compound	space group	case	functional	formation energy [eV]
TiIrGe	Pnma	neutral H interstitial, 24-atom cell, from the pure elements	r²SCAN+rVV10	0.2